First-principles data

MS2 predicts that the (112̄0) LiSbTe₂ surface (#166) (8.5 Å slab) has a CBM depth below vacuum of 4.03 eV.
r2SCAN+D3(BJ) gives a 2D sheet of delta-GaSe (#186) (N = 2 layers) a CBM depth below vacuum of 3.66 eV. In experiments on GaSe (phase not stated), the electron affinity is 3.35 eV.
DFT (LDA) predicts that a (110)-oriented surface of cesium scandium gold telluride (CsSc₃Au₂Te₆) (#12) (4.0 Å slab) has a CBM depth below vacuum of 4.40 eV.
HSE06@PBE gives the (110) zircon-type HfSiO₄ surface (9.3 Å slab) a CBM depth below vacuum of 2.87 eV.